DFT results

ordered Hf0.5Zr0.5O2 (space group Cmmm), F interstitial (F_i) by DD-RSH-CAM (remark: a lower state may be missing; the guest may have taken a host atom's site; this method missed its lab check) → most positive stable charge state 1 e
zinc-blende ZnSe (space group F-43m), interstitial Cr by DD-RSH-CAM (remark: a lower state may be missing; a further charge may be stable; this method missed its lab check) → most positive stable charge state 2 e, minimum stable charge state 0.00 e
InP, substitutional Rh on the In site (Rh_In) by r²SCAN+rVV10 with HSE06 band edges (remark: a charge may not be stable) → most positive stable charge state 2 e
GaAl7N8 (space group Cm), Ta on Al's site, an ordered alloy, on the 4b site with 4 N neighbours at a mean 1.89 Å by r²SCAN with HSE06 band edges → most positive stable charge state 2 e
o-HfO2 (space group Pca21), F interstitial (F_i) by r²SCAN with HSE06 band edges (remark: a lower state may be missing) → most positive stable charge state 1 e, minimum stable charge state -1 e
Al7BN8 (space group Cm), substitutional Sb on the B site (Sb_B), atomically ordered alloy by r²SCAN with HSE06 band edges (remark: a further charge may be stable) → most positive stable charge state 2 e, minimum stable charge state -2 e
2H-WSe2, substitutional Sb on the W site (Sb_W) by DD-RSH-CAM (remark: this method missed its lab check) → most positive stable charge state 0.00 e
rhombohedral YOF (space group R-3m), Ti interstitial (Ti_i) by hybrid DFT (HSE06) (remark: a lower state may be missing; a further charge may be stable; this method missed its lab check) → most positive stable charge state 4 e, minimum stable charge state 0.00 e